The (110) surface of BaLa8Ir4 [C2/m] (12.3 Å film) was studied in vdW-DF2, where its calculated E_gap equals 0.00 eV. Within LDA, Pb substituting for In (site 2 of 2) in In2GaP3 [R3] (1 in 16) (remark: doubtful: it includes the strain energy of another functional's geometry) is found to have a substitution energy of 1.59 eV. Within HISS, a Zn2CdS2Te(11-20) slab [P3m1] (6.1 Å thick film) is found to have a calculated direct band gap of 2.963 eV. a Co2La6N(110) slab [C2/m] (14.9 Å thick film) was studied in r2SCAN, where its density of electronic states g(E) within roughly 0.2 eV on either side of the Fermi level equals 0.911 states/eV per atom. Within PBEsol, a neutral La interstitial in La2Y3ScTe6 [P-1] (36-atom cell, from the pure elements) is found to have an E_form of 1.92 eV. A neutral Sr vacancy (V_Sr) in Ag6SrAs2 [P4/mmm] (36-atom simulation cell, with respect to the elemental phases) was studied in optB88-vdW (remark: doubtful: it includes the strain energy of another functional's geometry), where its E_form equals 3.53 eV. Within LDA, Li substituting for Ca in Ca2MgCu3Sn4 [C222] (1 in 6) is found to have a density of electronic states g(E) within roughly 0.4 eV on either side of the Fermi level of 0.378 states/eV per atom. Within r2SCAN, a GaZn2NO2(100) slab [Cmc2_1] (4.8 Å thick film) is found to have an EA of 3.50 eV. Cd2CaTeO6 [R3] was studied in PBEsol, where its me* equals 0.28 m0. In4Bi3SbS8 [R-3m] was studied in BEEF-vdW (remark: doubtful: it includes the strain energy of another functional's geometry), where its formation energy referenced to the R-3m phases of InBiS2 and InSbS2 equals -0.494 meV/atom. Ni5Ba6O15 [R32] was studied in HSE06 (remark: doubtful: it includes the strain energy of another functional's geometry), where its formation enthalpy equals -1.86 eV per atom. Within PBEsol, substitutional Ce on the Ti site (Ce_Ti) (6-fold site) in TiO (titanium monoxide) [P-62m] (5.56% Ce doping) (remark: doubtful: the average over energy may be far from the value at the Fermi level itself, and can even change the other way) is found to have a density of electronic states g(E) within roughly 0.4 eV on either side of the Fermi level of 0.417 states/eV per atom.